Computed values

| Formula | Symmetry | Case | Theory | Remark | Result |
|---|---|---|---|---|---|
| Pt₃RhLa₂Si₄ | C222, #21 | Sc(La), 1 of 6 replaced | HSE06 | - | electronic DOS in a window of about ±0.4 eV centered on the Fermi energy 0.374 states/eV per atom |
| Cu₄Ag₅ | R3, #146 | Au(Ag) (site 1 of 3), x_Au = 5% | r2SCAN+SOC | - | electronic DOS in a window of about ±0.4 eV centered on the Fermi energy 0.274 states/eV per atom |
| Ga₄Cu₃IrSr₂ | P4̄m2, #115 | neutral Gaᵢ, 30 atoms per supercell | r2SCAN | - | electronic DOS in a window of about ±0.4 eV centered on the Fermi energy 0.408 states/eV per atom |
| Zr₈C₄N₃O | R3̄m, #166 | neutral V(C) (site 2 of 2), 32 atoms per supercell | PBEsol | - | electronic DOS in a window of about ±0.4 eV centered on the Fermi energy 0.285 states/eV per atom |
| SnIn₄Ag₃ | P3m1, #156 | Pb(In) (next to 3 Ag and 9 In), 1 of 16 replaced | rev-vdW-DF2 | doubtful | electronic DOS in a window of about ±0.4 eV centered on the Fermi energy 0.384 states/eV per atom |
| Sn₃AuPt₄Ca₂ | P4̄m2, #115 | - | HSE06 | - | electronic DOS in a window of about ±0.4 eV centered on the Fermi energy 0.350 states/eV per atom |
| Sn₃AlZr₅ | P6₃/mcm, #193 | Si(Al), 1 of 4 replaced | SG4 | - | electronic DOS in a window of about ±0.4 eV centered on the Fermi energy 0.635 states/eV per atom |
| CoFe₅ | P2/m, #10 | - | HSE06 | - | electronic DOS in a window of about ±0.4 eV centered on the Fermi energy 0.364 states/eV per atom; spin polarisation near the Fermi level -42.21 %; largest local magnetic moment (spin contribution) 3.256 μ_B |
| SnGe11 | R3 | neutral Ge vacancy (site 4 of 7), 48-atom cell | r2SCAN | - | electronic DOS in a window of about ±0.4 eV centered on the Fermi energy 0.150 states/eV per atom |
| Sn₆AuPd₈ | R3̄, #148 | neutral Pdᵢ, 30 atoms per supercell | LDA | - | electronic DOS in a window of about ±0.4 eV centered on the Fermi energy 0.396 states/eV per atom |
| Ta₃SrO₆ | R3m, #160 | neutral V(Ta), 50 atoms per supercell | HISS | - | electronic DOS in a window of about ±0.4 eV centered on the Fermi energy 0.232 states/eV per atom |
| Ru₄VSc₃ | P4/mmm, #123 | Zr(Sc) (14-fold site), 1 of 12 replaced | optB88-vdW | doubtful | electronic DOS in a window of about ±0.4 eV centered on the Fermi energy 0.579 states/eV per atom |
| WAl5 | P6322 | Sb substituting for W, 1 in 8 | r2SCAN+SOC | - | electronic DOS in a window of about ±0.4 eV centered on the Fermi energy 0.304 states/eV per atom |
| UPTe | I4/mmm, #139 | neutral P(Te), 30 atoms per supercell | LDA | - | electronic DOS in a window of about ±0.4 eV centered on the Fermi energy 2.029 states/eV per atom; spin polarisation near the Fermi level 54.75 %; total spin magnetic moment of the cell 13.29 μ_B; largest local magnetic moment (spin contribution) 1.240 μ_B |
| Ni₆Pt₃Co₅ | P3m1, #156 | - | HSEsol | doubtful: the cell isn't fully relaxed | electronic DOS in a window of about ±0.4 eV centered on the Fermi energy 0.462 states/eV per atom; spin polarisation near the Fermi level -46.65 %; largest local magnetic moment (spin contribution) 2.213 μ_B |
| Ba2AgCu3As4 | P-4m2 | - | SOGGA | - | electronic DOS in a window of about ±0.4 eV centered on the Fermi energy 0.372 states/eV per atom |
| Zn₇Pd₂Zr₃ | C2/m, #12 | neutral V(Zr) (15-fold site), 36 atoms per supercell | HSE06 | - | electronic DOS in a window of about ±0.4 eV centered on the Fermi energy 0.563 states/eV per atom |
| SnTaSe₂ | P6₃/mmc, #194 | Hf(Ta), 1 of 8 replaced | r2SCAN+rVV10 | - | electronic DOS in a window of about ±0.4 eV centered on the Fermi energy 0.417 states/eV per atom |
| TiTaSi₃C₅ | Cm, #8 | - | optB88-vdW | - | electronic DOS in a window of about ±0.4 eV centered on the Fermi energy 0.224 states/eV per atom |
| SnZnSc | Pnma, #62 | - | r2SCAN+D3(BJ)-ATM | - | electronic DOS in a window of about ±0.4 eV centered on the Fermi energy 0.490 states/eV per atom |
| Ga₆Ni₅ | C2/m, #12 | - | HSE12 | - | electronic DOS in a window of about ±0.4 eV centered on the Fermi energy 0.269 states/eV per atom |
| Nb2CuCS2 | P3m1 | - | BEEF-vdW | - | electronic DOS in a window of about ±0.4 eV centered on the Fermi energy 0.287 states/eV per atom |
| Nb₄TiC₄ | I4/m, #87 | O(C), 1 of 16 replaced | WC | - | electronic DOS in a window of about ±0.4 eV centered on the Fermi energy 0.446 states/eV per atom |
| A15 Mo3Si | Pm-3n | Rh substituting for Mo, 1 in 24 | r2SCAN+D3(BJ)-ATM+SOC | - | electronic DOS in a window of about ±0.4 eV centered on the Fermi energy 0.509 states/eV per atom |
| Co₂Fe | R3m, #160 | neutral V(Co) (6-fold site), 24 atoms per supercell | PBEsol | - | electronic DOS in a window of about ±0.4 eV centered on the Fermi energy 1.059 states/eV per atom; spin polarisation near the Fermi level -48.87 %; total spin magnetic moment of the cell 44.91 μ_B; largest local magnetic moment (spin contribution) 2.854 μ_B |
| B2 RuTi | Pm3̄m, #221 | Cu(Ti), x_Cu = 25% | MS2 | - | electronic DOS in a window of about ±0.4 eV centered on the Fermi energy 0.662 states/eV per atom |
| PdAgTl2Cl6 | Fm-3m | - | HSE06 | - | electronic DOS in a window of about ±0.4 eV centered on the Fermi energy 0.234 states/eV per atom |
| MoTaN | P4/nmm, #129 | B(N), 1 of 8 replaced | PBEsol | - | electronic DOS in a window of about ±0.4 eV centered on the Fermi energy 0.308 states/eV per atom |
| TaBaSe₃ | P6₃/mmc, #194 | Sr(Ba), 1 of 6 replaced | LDA | - | electronic DOS in a window of about ±0.4 eV centered on the Fermi energy 0.428 states/eV per atom |
| BiSn₃Cu₄Ni₆ | Cm, #8 | - | vdW-DF2 | - | electronic DOS in a window of about ±0.4 eV centered on the Fermi energy 0.527 states/eV per atom |
| Pt₄Hf₃Si₄ | C2/m, #12 | Sb(Si) (next to 3 Hf and 6 Pt), 1 of 12 replaced | r2SCAN+D3(BJ)+SOC | - | electronic DOS in a window of about ±0.4 eV centered on the Fermi energy 0.315 states/eV per atom |
| Ir₅Co₃Rh | Imm2, #44 | - | r2SCAN | - | electronic DOS in a window of about ±0.4 eV centered on the Fermi energy 1.132 states/eV per atom; spin polarisation near the Fermi level -4.19 %; largest local magnetic moment (spin contribution) 1.794 μ_B |